First-principles data

MgCdZnO3 [P63mc, No. 186] / r²SCAN+rVV10 / electron effective mass 0.22 m_0
AuCuGa2TeSe3 [Cm] / r2SCAN (remark: doubtful: the gap is so narrow that the bands may be inverted) / electron effective mass 0.11 m_0